Simulation summary

| Compound | Case | Functional | Remark | Result |
|---|---|---|---|---|
| cyclo[CH(O)CHCHCHCHCH]_ads → cyclo[CCHCH(O)CHCHCH]_ads + H_ads at the iridium (111) surface | - | optB88-vdW//rev-vdW-DF2 | the same calculation in rev-vdW-DF2 missed its lab check | reaction barrier measured from the adsorbed reactant 1.11 eV |
| dissociation of adsorbed PO into adsorbed O and P on Si-terminated Mo3Si(110) | - | r2SCAN+rVV10//rev-vdW-DF2 | the same calculation in rev-vdW-DF2 missed its lab check; the saddle has no imaginary mode on a rigid slab | reaction barrier measured from the adsorbed reactant 0.17 eV |
| Ru(CH2CHCHCH)* → Ru* + CH2CHCHCH* on the Ru(10-11) surface | - | optB88-vdW//rev-vdW-DF2 | the same calculation in rev-vdW-DF2 missed its lab check; the barrier may be too low, as DFT didn't follow the whole path | reaction barrier measured from the adsorbed reactant 0.72 eV |
| bond scission of adsorbed AlI3 that gives AlI2* and I* on molybdenum (111) | - | RPBE//rev-vdW-DF2 | it probably has a faster way to split | reaction barrier measured from the adsorbed reactant 0.05 eV; E_a,app (from the gas-phase reactant) -3.32 eV |
| the reaction CCN* → CN* + C* on Rh(111) | - | rev-vdW-DF2 | this method missed its lab check | reaction barrier measured from the adsorbed reactant 1.20 eV |
| reaction acac* → CH3CCHC(CH3)O* + O* on Al/Co-terminated CoAl(110) | acac: acetylacetonate | rev-vdW-DF2 | this method missed its lab check | reaction barrier measured from the adsorbed reactant 0.57 eV |
| reaction CNH2* → CNH* + H* on Si-terminated ZrSi2(021) (axes c < a < b) | - | optB88-vdW//rev-vdW-DF2 | the same calculation in rev-vdW-DF2 missed its lab check | reaction barrier measured from the adsorbed reactant 0.83 eV |
| the reaction Al(CH3CH(CH2)CH3)Cl2* → AlCl2* + CH3CH(CH2)CH3* on Al/Ni-terminated NiAl(110) | - | optB88-vdW//rev-vdW-DF2 | the same calculation in rev-vdW-DF2 missed its lab check | reaction barrier measured from the adsorbed reactant 0.75 eV; E_a,app (from the gas-phase reactant) -1.11 eV |
| scission of CH3CHCH* into CH3CCH* and H* on the (011) face of PtSi terminated by Si (axes b < a < c) | - | r2SCAN+rVV10//rev-vdW-DF2 | the same calculation in rev-vdW-DF2 missed its lab check | reaction barrier measured from the adsorbed reactant 1.48 eV |
| the reaction CH2N* → CH2* + N* on Al/Rh-terminated RhAl(110) | - | optB88-vdW//rev-vdW-DF2 | the same calculation in rev-vdW-DF2 missed its lab check | reaction barrier measured from the adsorbed reactant 2.13 eV |
| reaction TaCp(CO)4* → Ta(CO)4* + (Cp)* on Al-terminated Al3Ta(110) | - | RPBE//rev-vdW-DF2 | the reactant is unbound in this method, so this means little | reaction barrier measured from the adsorbed reactant 0.57 eV |
| CH3CH2CH3_ads → CH3CHCH3_ads + H_ads on aluminum-terminated Al3Ti(110) | - | optB88-vdW//rev-vdW-DF2 | the same calculation in rev-vdW-DF2 missed its lab check | reaction barrier measured from the adsorbed reactant 1.59 eV; E_a,app (from the gas-phase reactant) 1.26 eV |
| elementary step SiIN(C(CH3)(NCH3))(CH3)* → SiI* + Me-amd* on the silicon-terminated (111) surface of CoSi2 | Me-amd: N,N'-dimethylacetamidinate | RPBE//rev-vdW-DF2 | - | reaction barrier measured from the adsorbed reactant 1.19 eV |
| surface reaction AlBr2I_ads → AlBrI_ads + Br_ads on Al3Sc(111), Al/Sc termination | - | r2SCAN+rVV10//rev-vdW-DF2 | the same calculation in rev-vdW-DF2 missed its lab check | reaction barrier measured from the adsorbed reactant 0.32 eV; E_a,app (from the gas-phase reactant) -2.00 eV |
| the reaction CH3N(CH2)CHCHN(CH3)CH3* → CH3N(CH2)CHCHN(CH2)CH3* + H* on Ni-terminated δ-Ni2Si(100) (axes b < a < c) | - | rev-vdW-DF2 | this method missed its lab check | reaction barrier measured from the adsorbed reactant 0.60 eV |
| CHC* → C2* + H* on the Si-terminated C54-TiSi2(111) surface | - | RPBE//rev-vdW-DF2 | the surface itself rearranges | reaction barrier measured from the adsorbed reactant 1.39 eV |